{"compound": "Ti4Ni2P3", "space_group": "Amm2", "method": "phonons alone in r2SCAN, at 300 K", "electron mean free path at room temperature [nm]": 3.4, "ρph(300 K) [μΩ cm]": 75.75}
{"compound": "SrCoSi", "space_group": "P4/nmm", "method": "phonons alone in PBEsol, at 300 K", "electron mean free path at room temperature [nm]": 11.0}